Calculated properties

Within r2SCAN+rVV10, the hexagonal Pd2Si(0001)/hexagonal BN(0001) interface (remark: this method failed a lab check: work of separation) is found to have a work per unit area to separate the interface into two free surfaces of 0.52 J/m^2.
the rhombohedral KLaTe2(10-11)/tetragonal MnO2(100) interface was studied in r2SCAN+rVV10, where its work per unit area to separate the interface into two free surfaces equals 1.43 J/m^2, its shortest distance across the interface equals 2.14 Å and its interface dipole Δ equals -3.09 eV.
the orthorhombic Y4C5(010)/cubic RhSi(110) interface was studied in r2SCAN+rVV10, where its work per unit area to separate the interface into two free surfaces equals 3.10 J/m^2, its shortest distance across the interface equals 1.84 Å and its contact potential difference equals -1.97 eV.
Within r2SCAN+rVV10, La(111) on B-terminated YB2(0001) (aluminium diboride structure) is found to have a reversible work per unit area to separate the interface into two free surfaces of 4.37 J/m^2, an adhesion work (no more than twice the surface energy of the metal) of 1.70 J/m^2, a wetting angle θ of 0 degrees and an interface distance d_int of 1.95 Å.